First-principles data

r²SCANh predicts that Cd2HgZnS4 [R3m] has a calculated minimum direct band gap of 1.583 eV.
B1WC predicts that ZnHfO3 [R3c] has a calculated minimum direct band gap of 5.196 eV.
N12-SX predicts that SrGa4O7 [C2/c] (+1.6% uniaxial strain along [001]) has a calculated minimum direct band gap of 4.640 eV.
DD-r²SCANH gives Ba₂HFBr₂ [P4̄m2, tetragonal] a calculated minimum direct band gap of 6.202 eV.